* zincblende CdSe: G0W0@r²SCAN (with r²SCAN's spin-orbit coupling added) theoretical E$_g$^dir (G0W0+SOC) 1.53 eV, theoretical energy difference between the lowest direct and fundamental quasiparticle gaps (G₀W₀ including spin–orbit coupling) 0.00 eV
* Mg3CdS4 (Pmn21): G0W0@r²SCAN (with r²SCAN's spin-orbit coupling added) theoretical E$_g$^dir (G0W0+SOC) 4.65 eV, theoretical energy difference between the lowest direct and fundamental quasiparticle gaps (G₀W₀ including spin–orbit coupling) 0.00 eV
* ScBa$_2$SbO$_6$ (No. 225): G0W0@r²SCAN (with r²SCAN's spin-orbit coupling added) theoretical E$_g$^dir (G0W0+SOC) 6.07 eV, theoretical energy difference between the lowest direct and fundamental quasiparticle gaps (G₀W₀ including spin–orbit coupling) 0.00 eV
* ZnMg$_2$Te$_3$ (No. 36): G0W0@r²SCAN (with r²SCAN's spin-orbit coupling added) theoretical E$_g$^dir (G0W0+SOC) 3.30 eV, theoretical energy difference between the lowest direct and fundamental quasiparticle gaps (G₀W₀ including spin–orbit coupling) 0.00 eV
* Ti$_3$La$_4$O$_{12}$ (No. 148): G0W0@r²SCAN (with r²SCAN's spin-orbit coupling added) theoretical E$_g$^dir (G0W0+SOC) 4.96 eV, theoretical energy difference between the lowest direct and fundamental quasiparticle gaps (G₀W₀ including spin–orbit coupling) 0.00 eV
* Al$_2$GaN$_3$ (No. 8): G0W0@r²SCAN (with r²SCAN's spin-orbit coupling added) theoretical E$_g$^dir (G0W0+SOC) 5.23 eV, theoretical energy difference between the lowest direct and fundamental quasiparticle gaps (G₀W₀ including spin–orbit coupling) 0.00 eV
* CuAu-ordered AlInAs$_2$ (No. 115): G0W0@r²SCAN (with r²SCAN's spin-orbit coupling added) theoretical E$_g$^dir (G0W0+SOC) 1.55 eV, theoretical energy difference between the lowest direct and fundamental quasiparticle gaps (G₀W₀ including spin–orbit coupling) 0.00 eV
* AlGa$_3$P$_4$ (No. 121): G0W0@r²SCAN (with r²SCAN's spin-orbit coupling added) theoretical E$_g$^dir (G0W0+SOC) 2.46 eV, theoretical energy difference between the lowest direct and fundamental quasiparticle gaps (G₀W₀ including spin–orbit coupling) 0.02 eV